DFT results

BiAsS3 in Pmn21 / rVV10 (remark: doubtful: the cell and its end members may not have kept one structure) / formation energy referenced to the Pnma phases of As2S3 and Bi2S3 40.38 meV atom⁻¹
BiAs3S6 in Pmc2_1 / HSE06+D3(BJ) (remark: doubtful: it includes the strain energy of another functional's geometry) / formation energy referenced to the Pnma phases of As2S3 and Bi2S3 22.19 meV atom⁻¹